Simulation summary

Cs2GeSe3 [#12] was studied in r2SCAN+rVV10, where its ⟨q_Bader⟩(Cs) equals 0.80 e, its ⟨q_Bader⟩(Ge) equals 1.03 e and its ⟨q_Bader⟩(Se) equals -0.88 e.

C16H28CoN10O10 [#2] was studied in HSE06, where its computed E_gap equals 4.7 eV.

Within r2SCAN+rVV10 shifted to the HSE06 gap, C13H11ClF2N2O3 [#2] is found to have a long-wavelength refractive index of 1.75, an optical dielectric constant of 3.07, a 589 nm refractive index of 1.82, a long-wavelength refractive-index anisotropy of 0.468, a birefringence at 589 nm of 0.577 and a νd of 14.

Cr3Tl2Te6 [#12] was studied in r2SCAN+rVV10, where its cell volume per atom equals 29 A^3/atom.

Within r2SCAN+U+rVV10, InMnIBr2 [#11] is found to have a m*h,b of 0.94 mₑ, a hole effective mass at 4 degrees from the crystallographic a direction of 1.1 mₑ and a valence-band hole effective mass at an angle of 4° to the reciprocal axis c* of 8.3 mₑ.

SnPd2Li [#225] was studied in r2SCAN, where its imaginary part of the dielectric constant due to interband transitions at 0.5 eV equals 26, its imaginary part of the dielectric constant due to interband transitions at 0.75 eV equals 7.1, its imaginary part of the dielectric constant due to interband transitions at 1 eV equals 3.1, its imaginary part of the dielectric constant due to interband transitions at 1.25 eV equals 1.9, its imaginary part of the dielectric constant due to interband transitions at 1.5 eV equals 1.6 and its imaginary part of the dielectric constant due to interband transitions at 2 eV equals 3.6.

Within HSE06, TiDyO3Cl [#12] (remark: 4f levels left out) is found to have a computed direct band gap of 4.95 eV.

PdIr2Ca8 [#8] was studied in r2SCAN, where its PDOS(EF) of calcium 3d orbitals per eV per atom of Ca equals 0.45, its PDOS(EF) of iridium 5d orbitals per eV per atom of Ir equals 0.24 and its PDOS(EF) of palladium 4d orbitals per eV per atom of Pd equals 0.10.